[DFT-HSE06] monoclinic IrFe2(110) surface (space group C2/m), 5.3 Å thick: computed band gap Eg = 0.0 eV
[DFT-r2SCAN] Al5As4Sb (space group Cm), neutral As vacancy (site 4 of 4), 50-atom cell: mean outward relaxation of the nearest neighbours around the defect = -0.190 Å, largest displacement of a host atom = 0.698 Å
[SevenNet-0 (machine-learned potential)] tetragonal MnCuCs2Cl6(100) surface (space group I4/mmm), 14.4 Å thick: surface energy γ = 0.1 J/m2
[SevenNet-l3i5 (machine-learned potential)] YRhPdZn (space group F-43m): lowest optical phonon frequency at Γ (imaginary shown as negative) = 87.24 cm⁻¹